First-principles data

According to DFT-PBEsol, substitutional W (Nb site) at the 1/2⟨111⟩ dislocation of screw character in niobium (Im$\bar{3}$m, No. 229) (slip vector 1/2⟨111⟩, line sense along ⟨111⟩, one defect per 8.5 Å of dislocation length) has a d$_{NN}$(W) in the bulk of 2.80 Å and a Lowdin charge of W, bulk of 0.12 e. According to DFT-r2SCAN, an interstitial metal atom, W, in a-SiN:H with hydrogen concentration of 20 at.% (for q = +2, averaged over cells with only the lowest-energy site of each counted) (remark: this method missed its lab check; the glass is a bond-switching model) has a nearest-neighbor distance of W of 1.74 Å.